| compound | case | method | remark | initial-state Hf 4f core-level binding energy shift relative to the pristine crystal for an atom 2.4 Å from the defect center [eV] | initial-state Hf 4f core-level binding energy shift relative to the pristine crystal for an atom 2.5 Å from the defect center [eV] | initial-state Hf 4f core-level binding energy shift relative to the pristine crystal for an atom 2.8 Å from the defect center [eV] | initial-state Hf 4f core-level binding energy shift relative to the pristine crystal for an atom 3.3 Å from the defect center [eV] |
|---|---|---|---|---|---|---|---|
| monoclinic HfO2 | Br on the O site, charge +3, on the O site with 3 Hf at 2.04 to 2.14 Å | r²SCAN | such values missed their lab check, which had only other elements; the frozen core may make Hf's shifts 10 to 20% too large | 0.89 | 0.87 | 0.81 | 0.82 |